Calculated properties

[HSE06] Ti₈C₂N₃ (C2/m), at p = 6 GPa: calculated energy gap = 0.0 eV
[EAM (force field)] Al₂Mo₅ (R-3m): atomic volume = 16 Å³/atom
[PET-OMat-S (machine-learned potential)] Mn2Ir4InAl (P4/mmm) (remark: without LO-TO splitting): highest-frequency Γ mode without LO–TO splitting = 326 cm^-1
[PBEsol+DMFT] VPtHfS₆ (P312): long-time d-shell moment in the paramagnet (maximum over sites) = 1.101 Bohr magnetons, largest instantaneous d-electron local moment = 1.940 Bohr magnetons, quasiparticle mass renormalisation = 2.021
[M06-SX] α-iron(III) oxide (R-3c): calculated energy gap = 3.2 eV [observed: band gap 2.1 eV (300 K)]
[r2SCAN] AlCo₃Nb₂ (P4/mmm): near-Fermi-level density of states (DOS, window half-width ≈ 0.2 eV) = 0.814 states/eV per atom
[TM] TaCu5 (P-62m): near-Fermi-level density of states (DOS, window half-width ≈ 0.2 eV) = 0.443 states/eV per atom
[LDA] pyrite lithium superoxide, at p = 10 GPa: near-Fermi-level density of states (DOS, window half-width ≈ 0.4 eV) = 1.038 states/eV per atom
[vdW-DF-cx] VTiNbS6 (Cm), -2.25% uniaxial strain along [010]: magnetic moment = 0.2 μ_B/atom
[PBEsol] SnPt₇Pd (Imm2): lattice parameter a = 3.970 angstrom, cell length b = 8.383 angstrom, c = 8.322 angstrom, ρ_calc = 19.07 g/cc, mean nearest-neighbour (NN) spacing = 2.767 angstrom
[TASK] BaSbH (P1), biaxial ε∥ = +3%, (010) plane (remark: doubtful): electron effective mass = 0.24 m_0
[r2SCAN] CdMg₂BN₃ (P6₃/mmc): atomic volume = 14 Å³/atom